Simulation summary

- Ba4SbTe2Br (I4/mmm, tetragonal): GGA-PBEsol (remark: doubtful) conduction-band effective mass 0.34 m_0